DFT results

InGe2GaSe5 (P3m1) was studied in rVV10 (remark: doubtful), where its density of states within about 0.2 eV of the Fermi level equals 0.103 states/eV per atom. A sheet of RuNiCl6 (+1% biaxial strain in its plane) was studied in DFT (PBEsol), where its mean distance to the nearest neighbour equals 2.285 Å, its height between the outermost atoms equals 2.513 Å, its shortest distance from Cl to its first shell of neighbours equals 2.280 Å and its longest distance from Cl to its first shell of neighbours equals 2.320 Å. Pb2SiGe3 (P3m1) (biaxially strained by +1% in the (0001) plane) was studied in SCAN, where its density of states within about 0.2 eV of the Fermi level equals 0.156 states/eV per atom. Nb8AsP7 (C2) was studied in DFT (PBE), where its volume equals 16.2 Å³ per atom.